First-principles data

Task: estimate the detailed balance with unit sticking on optB88-vdW//rev-vdW-DF2 result for ZrCpCl3 adsorbed on Al-terminated D023-ZrAl3(110) (remark: the same calculation in rev-vdW-DF2 missed its lab check on binding energies).
Answer: log10 k_des (s⁻¹) at 200 °C 1.5, log10 k_des (s⁻¹) at 300 °C 4.4 and log10 k_des (s⁻¹) at 400 °C 6.4

Q: What does RPBE give for a periodically ordered alloy containing 1 In_W per 16 W lattice sites in W [No. 229] (charge-neutral W₁₅In cell with Pm-3m symmetry, uniaxial tensile loading along [100], all other stress components relaxed to zero)?
A: The tensile stress (true) at 15% extension is 20.3 GPa, the tensile stress (true) at 16.4% extension is 20.4 GPa, the tensile stress (true) at 17.5% extension is 20.4 GPa, the tensile stress (true) at 18.8% extension is 19.8 GPa and the tensile stress (true) at 20% extension is 17.6 GPa.

Q: What does HSE06 on r²SCAN geometries give for an O atom (bonded to 3 In and 1 Zn; 2.68 Å from the defect) (the higher in coupling of 2 such) at an O vacancy holding two H (charge 0; as two H on metals; the missing O was bonded to 4 In; nearest metals In at 1.9 Å, In at 2.1 Å, In at 2.4 Å, In at 2.6 Å and In at 3.4 Å) in non-crystalline In-Zn oxide of metal composition In:Zn = 2:1 (remark: such values missed their lab check; a learned potential made the glass)?
A: The C_Q(¹⁷O) is 4.93 MHz.

Q: What does DD-r²SCAN give for the Oᵢ defect in rock-salt MgO (M_tot = 0 μ_B at q = 0, M_tot = 1 μ_B at q = -1) (remark: a lower electronic state was found; one charge is never the lowest (negative U); other motions may carry the capture; from an extrapolated curve; such barriers missed their lab check, and real ones can be far lower)?
A: The Marcus barrier height for hole trapping at the defect with charge -1 is 0.34 eV.